Computed values

At the r2SCAN+SOC level, Ti3Mo3Al2 (space group R32) shows a density of states within about 0.2 eV of the Fermi level of 1.062 states/eV per atom.

At the MS-PBEl level, MAX-phase Ti2AlN shows a theoretical band gap of 0.00 eV. In experiments on Ti2AlN (P63/mmc), the band gap is 0 eV (MAX phase, a metal, no gap).

According to PBEsol, Ti6Ru5Ir (space group Immm) (remark: without LO-TO splitting) has a top optical phonon of 331 cm-1.

According to LDA, the (1 0 0) surface plane of AcHO2 (space group P2_1/m) (thickness t = 13.0 Å) has an ionization energy of 4.73 eV.

According to HSE06, Ru on the Ga site (site 2 of 2) in CaGa4O7 (space group C2/c) (1 of 16 replaced) has a theoretical widest gap near the Fermi level of 2.278 eV, a theoretical gap between filled and empty levels of 2.278 eV and a net spin moment of the cell of 1 μB.

According to HSE06, CdHg5Se6 (space group P31m) has a volume of 29.4 Å³/atom.

According to PBEsol, the (0001) surface plane of V4Mo3 (space group R-3m) (thickness t = 12.4 Å) has a density of states within about 0.2 eV of the Fermi level of 0.943 states/eV per atom.

According to revPBE0, neutral antisite Y on the In sublattice (site 1 of 3) in Y3In3Ga2N8 (space group Pm) (cell size N_atoms = 32) has a theoretical widest gap near the Fermi level of 2.685 eV and a theoretical gap between filled and empty levels of 2.685 eV.